DFT results

compound; symmetry; functional; remark; harmonic mean of the directional hole effective masses [m0]
SnZn4Se5; Imm2; DFT-LDA; -; 1.122
Li2GeSSe2; Imm2; DFT (PBEsol); doubtful: the gap is so narrow that the bands may be inverted; 0.763